* reaction SiHCl3* → SiHCl2* + Cl* on Si-terminated tetragonal MoSi2(112) precovered with 3.6 (Cp) per nm², 1.65 nm² cell: RPBE//rev-vdW-DF2 (remark: the barrier may be too high, as the path starts above the reactants' lowest state; the layer rearranges into a higher form than its reference, and a lower one may exist; the search may have missed a lower arrangement of the layer; DFT didn't follow the whole path; the clean surface's cell may differ in width) energy of the transition state less that on the clean surface, both relative to the gas 2.28 eV
* niobium carbide in Fm-3m, vacancy-mediated migration of La, on Nb's site, paired with a vacancy of Nb, rich limits set by the pure elements or spontaneous vacancies, ignoring other compounds: optB86b-vdW on r2SCAN geometries (remark: the same calculation in r2SCAN missed its lab check; may not be converged with the cell's size; an upper bound; diffusion in real samples may be far faster) activation energy of diffusion with equilibrium vacancies (Nb-rich) 7.29 eV, activation energy of diffusion with equilibrium vacancies (C-rich) 7.17 eV
* atomic H adsorbed on Al/Ni-terminated NiAl(110) precovered with 12.8 H per nm², 0.94 nm² cell: RPBE//rev-vdW-DF2 (remark: the same calculation in rev-vdW-DF2 missed its lab check on clean surfaces) formation energy (against H2(g)) 0.10 eV, change in adsorption energy from the clean surface (positive if weaker) 0.28 eV
* the aqueous oxidation of the Si-H bond of Si-H at a corner of a ten-atom cage cut from silicon and capped with H, as on a (111) face (a cluster model of silicon) by peracetic acid, 3 further explicit waters, etchant at 1 mol/L, an alternative to the lowest path found, multistep oxidation: ωB97M-V/SMD//B3LYP-D4 (remark: this method missed its lab check) Gibbs energy barrier at 25 °C (largest rise from the reactants or any minimum reached first) 141.0 kJ/mol
* wurtzite AlN alloyed with Ca at 2.08% of the metal sites and O at 2.08% of the non-metal sites, stress-free, one quasi-random Al47CaN47O cell, lowest unconstrained path found for polarization reversal in 48 formula units: r2SCAN+rVV10 volume per cation site (at the transition state) 21.35 Å³, c/a ratio (at the transition state) 1.612, theoretical band gap (at the transition state) 4.20 eV
* 4H-silicon carbide, S-F pair (S_C–F_i), 4H polytype, charge 0, spin 1/2, on the hexagonal site of C, about Cs symmetry, nucleus: F with 3 Si at 1.88 to 1.95 Å, part of the defect, 4.38 Å from the atom with the most spin: HSE06 (remark: probably depends on the cell's size; in a test radical the isotropic part was over 25% off the all-electron value) isotropic ¹⁹F hyperfine coupling a 4.22 MHz, axial ¹⁹F hyperfine coupling b (A∥ = a + 2b) 3.01 MHz
* glassy GeSe2, reaction Se-Se + H2 → Se-H + H-Se of one molecule with one Se-Se bond, at one 2.41 Å bond picked for a low transition state, with the attacked Se bonded to 1 Ge and 1 Se, and the leaving Se to 1 Se and 1 Ge at an angle of 96° to the bond: transition-state theory on r2SCAN+rVV10 (remark: not checked against measurements; a learned potential made the glass; no tunnelling or back reaction) log10 of the prefactor in s⁻¹ (including the zero-point term, 900 °C) 11.0
* initially bare rutile GeO2(110), after adsorbing 3.7 HCl per nm², 1.07 nm² cell: r2SCAN+rVV10 (remark: sensitive to the slab's thickness) mean Bader charge (added Cl bonded to 1 Ge) -0.58 e, mean Cl-Ge bond length (added Cl bonded to 1 Ge) 2.255 Å
* NH3* dissociation to NH2* and H* on the Ir(111) surface at a Cp precoverage of 1.2 nm⁻², 1.61 nm² cell: harmonic transition-state theory on optB88-vdW//rev-vdW-DF2 (remark: the same calculation in rev-vdW-DF2 missed its lab check on clean surfaces' barriers) log10 of the forward rate constant in s⁻¹ (200 °C) 1.4, log10 of the forward rate constant in s⁻¹ (300 °C) 3.3, log10 of the forward rate constant in s⁻¹ (400 °C) 4.7, log10 of the backward rate constant in s⁻¹ (300 °C, per site at unit coverages) 5.5
* Q³ α-cristobalite SiO2(101) surface (4.9 SiOH nm⁻²), band of the symmetric Si-Cl stretch of Cl bonded to Si (one mode per cell) at the reacting site after the step O-H* + Si(nPr)Cl3 → O-SiCl3* + C3H8, 1.6 nm² cell: PBEsol (remark: not checked against measurements; the product may have lower forms; less sure, as it couples to atoms that were held) infrared intensity (per cell, field normal to the surface) 18 km/mol
* Sb-site-doped AlSb (F-43m) with 5.4×10²⁰ Si atoms per cm³ (3.12% of that sublattice), periodic array of neutral dopants, at the undoped r2SCAN+rVV10 lattice, no spin-orbit coupling: LAK on r2SCAN geometries (remark: the same calculation in HSE06 missed its lab check) theoretical change in the band gap (undoped host with as many holes in jellium) 0.014 eV, optical effective mass (undoped host with as many holes in jellium) 0.422 m_e, unscreened plasma energy (undoped host with as many holes in jellium) 1.32 eV
* free-standing GaS monolayer with an Pd adatom: rev-vdW-DF2 (remark: the same atoms are lower as another defect; an unsure charge correction; such values missed their lab check) transition level above valence band (-1/-2) 2.84 eV, transition level below conduction band (-1/-2) -0.41 eV, transition level relative to the vacuum level (-1/-2) -3.60 eV
* NiF2(110), reaction Ni(PMe3)* + PMe3(g) → Ni(PMe3)2* at a top Ni atom (originally bonded to 5 F), 1.20 nm² cell: RPBE//r2SCAN+rVV10 (remark: not checked against measurements) reaction energy of the ligand's uptake 0.51 eV
* surface reaction SiH2I2_ad → SiHI2_ad + H_ad on Si-terminated TaSi2(10-12) in the presence of 6.5 coadsorbed I per nm², 1.53 nm² cell: optB88-vdW//rev-vdW-DF2 (remark: the same calculation in rev-vdW-DF2 missed its lab check on clean surfaces' barriers; the surface itself rearranges; an adsorbed state may be short-lived; it may split as it lands; the barrier may be far too high, as the path may not begin at the reactant's lowest pose; the search may have missed a lower arrangement of the layer; a lower path, on which other bonds change too, may exist) activation barrier from the adsorbed reactant 2.32 eV
* SiH2Cl2 adsorbed on β-Si3N4(10-10) with 4.5 NH2 and 4.5 NH per nm², coverage 0.76 per nm², intact: r2SCAN+rVV10 (remark: not checked against measurements) adsorption energy (negative if bound) -0.91 eV
* gas-phase reaction WF6 + Si(OH)3(Si(OH)3) → W(Si(OH)3)F5 + SiF(OH)3, second reactant: a molecular model of an oxygen vacancy, which is an Si-Si bond; surface modeled: silica: ωB97M-V on a saddle from the learned potential OrbMol-v2 (remark: not checked against measurements; DFT didn't confirm this saddle) transition-state electronic energy relative to the separated reactants (singlet path) 117.8 kJ/mol
* WH3Cl2 + AlH3 → WH4Cl + AlH2Cl (gas-phase ligand exchange): r2SCAN-D4//ωB97X-D3(BJ) (remark: not checked against measurements; strong spin-orbit coupling is left out) reaction enthalpy at 298 K -10.7 kJ/mol
* clean AlN(10-10), O atom (bonded to N, and to Al of the surface) of intact adsorbed N2O, coverage 1.08 per nm²: r2SCAN+rVV10 bond length O-N 1.36 Å, bond length O-Al (to the surface) 1.80 Å, height above the adsorbate-free surface's top heavy atom 1.8 Å
* m-zirconia, Y-vacancy pair (Y_Zr–V_O), charge 0, spin 1/2, on the O site with 3 Zr at a mean 2.09 Å, about C1 symmetry, nucleus: O with 3 Zr at 2.05 to 2.20 Å, 3.77 Å from the atom with the most spin: r2SCAN on HSE06 geometries quadrupole coupling eQVzz/h of ¹⁷O 0.90 MHz, net spin on the atom (in its Voronoi cell) 0.034 electrons
* Si on Ga's site with added H near the interface of pseudomorphic Al0.25Ga0.75N on GaN(0001), 3.6 Å into the GaN from interface 1, the Ga face, (0001), of GaN against Al0.25Ga0.75N: HSE06 (remark: one site in one model; the passivant doesn't stay bonded at the defect; this method missed its lab check) transition level above valence band of GaN (+2/0) 2.38 eV
* amorphous In-Ga-O with In:Ga = 1:1, O atom (bonded to 1 In and 2 Ga; 2.49 Å from the defect) at an O vacancy with one H 2.1 Å away (charge -1; as H on metal; the missing O was bonded to 1 In and 2 Ga; the metals nearest to the vacant site are Ga at 1.4 Å, In at 1.7 Å, Ga at 2.5 Å, Ga at 3.4 Å and Ga at 3.4 Å): r2SCAN (remark: such values missed their lab check; a learned potential made the glass; the structure isn't a minimum in HSE06; metals trap two of the electrons, and in HSE06 such forms are almost never as stable as charge +1) quadrupole coupling C_Q of ¹⁷O 5.91 MHz, field-gradient asymmetry η 0.19
* otherwise H-passivated (111) surface of Si, band of the antisymmetric B-H stretch of BH3 bonded to Si (one mode per cell) at the reacting site after the step B2H6(g) → BH3* + BH3(g) (at two neighbouring top atoms (bare Si and bare Si)), 1.2 nm² cell: r2SCAN+rVV10 (remark: the product may have lower forms) mean length of the stretching bonds 1.209 Å, Cartesian force constant between the bond's two atoms (along the bond) 19.3 eV/Å²
* N2 on Ru(0001) in the presence of preadsorbed Cp (1.9 × 10¹⁴ cm⁻²), 1.59 nm² cell: RPBE//rev-vdW-DF2 (remark: the same calculation in rev-vdW-DF2 missed its lab check on clean surfaces) adsorption energy (negative if bound) -0.23 eV
* non-crystalline In–Ga–Zn oxide with [In]:[Ga]:[Zn] = 3:1:1, Zn atom (bonded to 4 O; 2.29 Å from the defect) at an O vacancy (charge 0; the missing O was bonded to 2 In and 2 Zn; nearest metals Zn at 1.5 Å, In at 1.9 Å, In at 2.3 Å, Zn at 2.3 Å and Zn at 3.5 Å): HSE06 on r2SCAN geometries (remark: such values missed their lab check; a learned potential made the glass; it may ionize in a larger cell) quadrupole coupling C_Q of ⁶⁷Zn 26.5 MHz
* CH3CH* → CH3* + CH* on Rh(100): r2SCAN+rVV10//rev-vdW-DF2 (remark: not checked against measurements) reaction energy (each species adsorbed separately) -0.56 eV
* amorphous In-Zn oxide (In:Zn = 1:2), O atom (bonded to 2 In and 2 Zn; 2.83 Å from the defect) at interstitial H (charge -1; as a hydroxyl; nearest metals In at 2.5 Å, In at 2.6 Å, In at 2.8 Å, In at 2.9 Å and In at 3.3 Å): r2SCAN (remark: such values missed their lab check; a learned potential made the glass; metals trap two of the electrons, and in HSE06 such forms are almost never as stable as charge +1; includes a lasting rearrangement of the glass) quadrupole coupling C_Q of ¹⁷O -0.96 MHz, field-gradient asymmetry η 0.42
* the aqueous cleavage of the Si-N bond of Si(NH2)2(OH)-N(SiH3)2 (a cluster model of silicon nitride) by F⁻ with NH4⁺, 3 further explicit waters, etchant at 1 mol/L, its parts already together, associative path: ωB97M-V/SMD//B3LYP-D4 (remark: this method missed its lab check) Gibbs energy of the reactant complex relative to the separated reactants (25 °C) 11.6 kJ/mol, Gibbs energy of the first transition state relative to the separated reactants (Si-F forms, 25 °C) 46.9 kJ/mol, Gibbs energy of the first intermediate relative to the separated reactants (adduct, 25 °C) -2.0 kJ/mol, Gibbs energy of the second transition state relative to the separated reactants (H transfer, 25 °C) 41.8 kJ/mol, Gibbs energy of the second intermediate relative to the separated reactants (adduct, 25 °C) 29.4 kJ/mol, Gibbs energy of the third transition state relative to the separated reactants (Si-O forms and H transfer, 25 °C) 50.3 kJ/mol
* cyclo[C(CH2O)CHCHCHCH]* → cyclo[C(CHO)CHCHCHCH]* + H* on Pt(111): RPBE//rev-vdW-DF2 activation barrier from the adsorbed reactant 0.45 eV
* gas-phase dissociative ionization e⁻ + HfI(NMe2) → HfI + NMe2⁺ (rearranged) + 2 e⁻: B2GP-PLYP-D3(BJ)//ωB97X-D3(BJ) (remark: not checked against measurements; spin-contaminated) thermochemical threshold energy at 0 K 10.05 eV
* amorphous In-Zn-O with In:Zn = 1:3, O atom (bonded to 4 Zn; 4.00 Å from the defect) at two interstitial H from a split H2 (charge 0; as one H on metal and a hydroxyl; the metals nearest to either H are Zn at 1.6 Å, Zn at 2.3 Å, Zn at 2.4 Å, Zn at 2.4 Å and Zn at 2.6 Å): r2SCAN (remark: such values missed their lab check; a learned potential made the glass) quadrupole coupling C_Q of ¹⁷O -1.78 MHz, field-gradient asymmetry η 0.17
* monoclinic Hf0.25Zr0.75O2, space group P21/c, with Si substituted on 6.25% of the cation sublattice, stress-free, one quasi-random Zr23Hf7Si2O64 cell: r2SCAN+rVV10 (remark: not checked against measurements; a more distorted form of the stress-free polar phase is lower) energy relative to the polar Pca21 phase -33.0 meV per formula unit
* the reaction Ti(N(CH3)2)3Cp(g) + 4 Al(CH3)3(g) + 9/2 H2(g) → Al3Ti(s) + AlCp(g) + 3 HCN(g) + 15 CH4(g): ωB97M-V with measured sublimation enthalpies and rev-vdW-DF2's formation energy of the solid (remark: this method missed its lab check) reaction enthalpy at 298 K -3.29 eV